{"formula": "Hg2Mg3SSe4", "sg": "R3m", "case": "+0.8% uniaxial strain along [0001]", "xc": "PBEsol", "V/N [Å3/atom]": 26.6}